r2SCAN+rVV10 predicts that I41/amd YSi2(103) on Pmc21 AlGaN2(100) [wurtzite (11-20)] (remark: this method failed a lab check: work of separation) has a work of separation of 1.71 J/m².
r2SCAN+rVV10 gives LaCu2(0001) on a TaSi2(0001) substrate a work of separation of 3.60 J/m², a shortest distance across of 2.29 Å and a contact potential of -0.03 eV.
r2SCAN+rVV10 gives Cu(111) on a SnS(100) substrate (remark: this method failed a lab check: work of separation) a work of separation of 1.10 J/m².
r2SCAN+rVV10 predicts that Au(001)/LaAlO3(10−14) (remark: this method failed a lab check: a work of adhesion's change between two substrates) has a work of separation of 0.94 J/m², a work of adhesion (at most twice the metal's surface energy) of 0.94 J/m² and a contact angle of 109 degrees.
r2SCAN+rVV10 predicts that HoHg(111) on a Bi(0001) substrate has a work of separation of 1.79 J/m², a shortest distance across of 3.06 Å and a contact potential of -1.27 eV.
r2SCAN+rVV10 gives Li2Te(110) on a HfGeO4(112) substrate a work of separation of 1.03 J/m², a shortest distance across of 1.81 Å and an interface dipole of -1.44 eV.
r2SCAN+rVV10 predicts that Ni(111) on TiN(001) (rock salt structure) has a work of separation of 2.78 J/m², a work of adhesion (at most twice the metal's surface energy) of 2.78 J/m², a contact angle of 83 degrees and a spacing of 2.07 Å.
r2SCAN+rVV10 gives MoC(10-10) on a LaScO3(001) substrate (remark: this method failed a lab check: work of separation) a work of separation of 1.73 J/m².
r2SCAN+rVV10 gives NdS(100) on a rhombohedral MoS2(0001) substrate (remark: this method failed a lab check: work of separation) a work of separation of 0.74 J/m².
r2SCAN+rVV10 gives rhombohedral MoS2(0001) on an As2S3(010) substrate a work of separation of 0.28 J/m², a shortest distance across of 3.16 Å and an interface dipole of 0.04 eV.
r2SCAN+rVV10 gives V(110) on MoO2(010) (tugarinovite structure) (remark: this method failed its lab check) a work of separation of 4.56 J/m², a work of adhesion (at most twice the metal's surface energy) of 4.56 J/m² and a contact angle of 56 degrees.
r2SCAN+rVV10 predicts that Pnma NiSi(001) on Pm-3n V3Si(100) has a work of separation of 3.90 J/m², a shortest distance across of 2.35 Å and a contact potential of 0.25 eV.